DFT results

ordered In0.375Ga0.625Se0.625S0.375 in P3m1, no. 156, under 1 GPa by HSE06+D3(BJ) → lowest ω_opt(Γ) (< 0 if imaginary) 17.85 cm⁻¹